First-principles data

Task: estimate the RPBE//r²SCAN+rVV10 result for the reaction Hf(OiPr)2* + 2 F* → Hf vacancy + HfF2(OiPr)2(g) at a top Hf atom (originally bonded to 6 F) on HfF$_{4}$(100) surface (1.52 nm² cell) (remark: not checked against measurements; a state may be metastable).
Answer: E$_{des}$ of the etch product 0.61 eV